Simulation summary

- trigonal Nb$_{2}$CN (P3m1): PBEsol cell volume per atom 10.7 Å^3/atom
- D019 Ti$_{3}$Ga (P6$_{3}$/mmc), (0001) in-plane biaxial strain of -1.5%: PET-OMat-S (machine-learned potential) strain energy per atom 5.929 meV/atom, mean in-plane normal stress in the tension-positive convention -3.866 GPa
- cubic ordered Ga$_{0.75}$Al$_{0.25}$N (P$\bar{4}$3m), uniaxial [111] strain of -0.5%: PBEsol calculated E$_{gap}$ 2.31 eV [measured: Ga0.75Al0.25N (alloy): optical gap = 4.2 eV (film, nanostructure, 10 K, approximate absorption edge, waveguide layer in GaN quantum dot heterostructure, photoluminescence excitation)]
- Y$_{2}$Te$_{2}$S, 2D slab: PBE calculated E$_{gap}$ 0.73 eV